First-principles data

crystal & space group & method & theoretical band gap [eV] \\
\hline
CsRbGeO₂S & C2/m & HSE & 4.10 \\